First-principles data

formula	symmetry	theory	calculated smallest direct gap [eV]	measured
zinc-blende GaP	F-43m	GW (G0W0 from PBE)	2.324	smallest direct gap 2.8 eV (zincblende, 0 K)